DFT results

amorphous Al2O3 bearing 7.2 OH groups per square nanometer, C atom (bonded to 3 H and Hf) of intact adsorbed Hf(MeCp)2Me(OMe), coverage 0.45 per nm² by r2SCAN ΔSCF on r2SCAN+rVV10 geometries (remark: its lab check passed, but had no case like this; one small patch, and a learned potential made the glass; the surface is metastable, as it has a lower form; a bond of the surface opens) => core-level C 1s binding energy (from the vacuum level of the adsorbate-free surface, calibrated to one measured line) 287.71 eV
dehydrated amorphous SiO2 surface exposing strained silicon atoms and bearing 1.4 free OH groups per square nanometer, C atom (bonded to 3 H and C; one of 4 alike) of intact adsorbed Si(OEt)4, coverage 0.69 per nm² by HSE06 ΔSCF on r2SCAN+rVV10 geometries (remark: its lab check passed, but had no case like this; one small patch, and a learned potential made the glass; the surface is metastable, as it has a lower form; at best metastable, as a reacted form is lower) => core-level C 1s binding energy (from the vacuum level of the adsorbate-free surface, calibrated to one measured line) 291.02 eV
clean (-111) face of HfO2 in the monoclinic phase, C atom (bonded to 3 H and N, and to Hf of the surface) of intact adsorbed ZrCp(NMe2)3, coverage 0.76 per nm² by PBEsol ΔSCF on r2SCAN+rVV10 geometries (remark: its lab check passed, but had no case like this) => core-level C 1s binding energy (from the vacuum level of the adsorbate-free surface, calibrated to one measured line) 290.87 eV
W(110) (clean surface), C atom (bonded to 3 H and C; one of 4 alike) of intact adsorbed Hf(NEtMe)4, coverage 0.67 per nm² by RPBE ΔSCF on r2SCAN+rVV10 geometries (remark: its lab check passed, but had no case like this; the hole is probably overscreened in this small cell; a charge-transfer final state, so the main line may lie higher) => core-level C 1s binding energy (from the Fermi level, calibrated to one measured line) 285.39 eV